First-principles data

Compound & Symmetry & Method & MLIP-relaxed volume (no DFT relaxation) [Å³ per atom] & E_f (MLIP energy and geometry, not DFT-relaxed) [eV atom⁻¹] & ΔE_MLIP vs. competing phases (MLIP-relaxed, not DFT-relaxed) [meV per atom] \\
\hline
Li2 Ru1 Si1 & F-43m & a learned potential, on a structure that the potential relaxed and DFT didn't & 12.00 & -0.274 & 84 \\
IrAl2 & Cmcm & a learned potential, on a structure that the potential relaxed and DFT didn't & 14.88 & -0.661 & 182 \\
Au1 Ba1 H1 & P4/nmm & a learned potential, on a structure that the potential relaxed and DFT didn't & 23.05 & -0.439 & 198 \\
Bi3 La1 S6 & P21/c & a learned potential, on a structure that the potential relaxed and DFT didn't & 24.70 & -0.853 & 11 \\
Ca4Ga3Al3O12Te & P-43n & a learned potential, on a structure that the potential relaxed and DFT didn't & 17.44 & -2.826 & 121 \\
Ba1 F1 Zn2 & P4/nmm & a learned potential, on a structure that the potential relaxed and DFT didn't & 22.16 & -1.605 & 111 \\
MgCuSi & P-62m & a learned potential, on a structure that the potential relaxed and DFT didn't & 15.16 & -0.078 & 98 \\